| formula | system | functional | remark | result |
|---|---|---|---|---|
| α-quartz SiO2(0001) with 9.7 geminal silanols per nm² | reaction O-H* + WF6 → O-WF5* + HF (first ligand exchange), 1.44 nm² cell | transition-state theory on r²SCAN+rVV10 | this method missed its lab check on barriers; a lower path may exist | log10 of the rate constant of crossing the barrier in s⁻¹ (from the adsorbed state, 300 °C) 4.6; log10 of the rate constant of crossing the barrier in s⁻¹ (from the adsorbed state, 400 °C) 5.5 |
| H-terminated Si(100)-(2×1) with one H per dimer atom | reaction Si-H* + AlCl3 → Si-Cl* + AlHCl2 (ligand's swap with surface hydrogen), lateral cell size 1.18 nm² | transition-state theory on HSE06-D3(BJ)//r²SCAN+rVV10 | not checked against measurements; the products lie above the transition state | log10 of the rate constant of crossing the barrier in s⁻¹ (from the adsorbed state, 400 °C) 6.2 |
| Ge(111), with one H on each top Ge atom | etch step (*Ge)SiBr3 → *GeBr + SiBr2(g) (SiBr2 leaving), 1.25 nm² cell | transition-state theory on RPBE//r²SCAN+rVV10 | r2SCAN+rVV10 missed its lab check on barriers; the products lie above the transition state; the saddle may be that of another motion; this method's largest rise lies between other states | log10 of the rate constant of crossing the barrier in s⁻¹ (25 °C) -5.5; log10 of the rate constant of crossing the barrier in s⁻¹ (250 °C) 2.6; log10 of the rate constant of crossing the barrier in s⁻¹ (600 °C) 7.0 |
| β-Si3N4(0001) surface with 6.0 NH2/nm² and 6.0 NH/nm² | reaction Al-N-H* + TiCl4 → Al-N-TiCl3* + HCl (next cycle's ligand exchange; following N-H* + AlMe3 → N-AlMe2* + CH4 and then N-AlMe2* + NH3 → N-AlMe(NH2)* + CH4 and then N-AlMe(NH2)* + NH3 → N-Al(NH2)2* + CH4; the grafted Al is bonded to one N and two NH2 of the surface), lateral cell size 1.50 nm² | transition-state theory on r²SCAN+rVV10 | this method missed its lab check on barriers; the products lie above the transition state | log10 of the rate constant of crossing the barrier in s⁻¹ (from the adsorbed state, 100 °C) -2.7; log10 of the rate constant of crossing the barrier in s⁻¹ (from the adsorbed state, 200 °C) 0.6; log10 of the rate constant of crossing the barrier in s⁻¹ (from the adsorbed state, 300 °C) 2.7; log10 of the rate constant of crossing the barrier in s⁻¹ (from the adsorbed state, 400 °C) 4.2 |